DFT results

We ran hybrid DFT (HSE06) on Cd₂InAlSb₂Te₂ in C2 and found that its calculated band gap is 1.27 eV.

We ran hybrid DFT (HSE06) on Mg₃Nb₆O₁₁ in P3̄m1 and found that its calculated least direct gap is 1.68 eV.

When Sb₂TeS₂ in R3̄m is calculated with r2SCAN+rVV10, the density is 5.36 g/cm³, the energy above competing phases is 109 meV/atom and the cohesive energy is 3.00 eV/atom.

We ran r2SCAN, with independent particles on Sc₃Os₂IrGe₂B in Amm2 and found that its film's extinction coefficient k at 365 nm is 2.54 and its film's refractive index n at 365 nm is 3.49.

When BiCoNbO₅ in Pbam is calculated with r2SCAN+U, the net magnetic moment is 0.00 μB/atom.

We ran DFT (r2SCAN) on Ag₃NSeO₃ in R3c and found that its lattice thermal conductivity in its best direction at 300 K by the Boltzmann equation in r2SCAN is 0.91 W/(m K), its mean lattice thermal conductivity with one isotope of each element at 300 K by the Boltzmann equation in r2SCAN is 0.86 W/(m K), its share of the heat-carrying phonons' scattering that is by four-phonon collisions at 300 K by the Boltzmann equation in r2SCAN is 26.0 %, its free path beyond which half of the heat is carried at 300 K by the Boltzmann equation in r2SCAN is 3.2 nm, its lattice thermal conductivity along a at 300 K by the Boltzmann equation in r2SCAN is 0.83 W/(m K) and its lattice thermal conductivity along b at 300 K by the Boltzmann equation in r2SCAN is 0.83 W/(m K).

When K₃Nd₄InTe₈ in R3̄m (temperature: 300) is calculated with Boltzmann equation in r2SCAN+rVV10, the mean lattice thermal conductivity at 300 K by the Boltzmann equation in r2SCAN is 1.31 W/(m K), the lattice thermal conductivity in its worst direction at 300 K by the Boltzmann equation in r2SCAN is 1.01 W/(m K), the ratio of the best direction's lattice thermal conductivity to the worst's at 300 K by the Boltzmann equation in r2SCAN is 1.44 and the mean width of the phonons, as a share of their frequency, in r2SCAN with dispersion forces at 300 K is 2.7 %.

When Cu₆TiWTe₈ in F4̄3m is calculated with hybrid DFT (HSE06), the formation energy is -0.34 eV/atom.